DFT results

wurtzite aluminum nitride in P6<sub>3</sub>mc, P substitutional on Al (P<sub>Al</sub>), charge -3, spin 1/2, about C1 symmetry, nucleus: Al with 4 N at 1.85 to 1.90 Å, 5.64 Å from the atom with the most spin; r²SCAN on HSE06 geometries (remark: this charge is never the stable one); ²⁷Al nuclear quadrupole coupling constant (NQCC): 3.19 MHz; net spin within the atom's Voronoi cell: 0.003 electrons
alpha-alumina in R-3c, Cr substitutional on Al (Cr<sub>Al</sub>), charge 0, spin 3/2, about C3 symmetry, nucleus: Al with 6 O at 1.85 to 1.97 Å, 3.49 Å from the atom with the most spin, mean of 3 alike; DD-PBE0 on HSE06 geometries; ²⁷Al nuclear quadrupole coupling constant (NQCC): 2.01 MHz; net spin within the atom's Voronoi cell: 0.001 electrons